First-principles data

| Formula | Symmetry | Theory | Remark | Formation energy per atom [eV atom⁻¹] |
|---|---|---|---|---|
| CaCuPtSi2 | I-4m2 | DFT-PBEsol | - | -0.71 |
| ScAs3Te6 | R3m, No. 160 | vdW-DF-cx | - | -0.31 |
| HfSe2 | Pca21 | SCAN+rVV10 | - | -1.29 |
| Al5PBi2Sb2 | R3m, No. 160 | MS-B86bl | doubtful: it includes the strain energy of another functional's geometry | -0.11 |
| Na2ScSbTe4 | P2/m, No. 10 | r2SCAN+D3(BJ)-ATM | doubtful: it includes the strain energy of another functional's geometry | -0.98 |
| carbon dioxide-I | - | rVV10 | - | -1.45 |
| Al2PAs | R-3m, No. 166 | rVV10 | doubtful: it includes the strain energy of another functional's geometry | -0.21 |
| Mg4RhAg | P4/mmm, No. 123 | LAK | - | -0.26 |